We ran GW (G0W0 from r2SCAN) on the NaCl-type lithium iodide(110) surface (slab thickness = 8.4 Å) and found that its theoretical band gap is 6.53 eV. Measurements on bulk LiI (rock salt, Fm-3m) find a band gap of 6.1 eV (mostly low-temperature values). When a film with its surfaces parallel to the (11-20) planes of ScInS2 (thickness t ≈ 7 Å (ordered-cell indices)) is calculated with DFT (r2SCAN), the theoretical band gap is 1.11 eV. We ran DFT (LDA) on CsKNH5 (space group Cm) and found that its theoretical band gap is 3.16 eV. We ran DD-r2SCANH on Y3ScAl2N6 (space group C2/m) and found that its theoretical band gap is 1.89 eV.